First-principles data

a-InGaZnO4, O atom (bonded to 1 Ga and 2 Zn; 3.50 Å from the defect) at interstitial H (charge +1; as a hydroxyl; nearest metals Ga at 2.5 Å, Zn at 2.5 Å, Zn at 2.7 Å, Ga at 2.8 Å and Ga at 3.0 Å) by DFT-r2SCAN (remark: such values missed their lab check; a learned potential made the glass; includes a lasting rearrangement of the glass) → ¹⁷O NMR quadrupolar coupling parameter C_Q -2.93 MHz, EFG asymmetry parameter η 0.87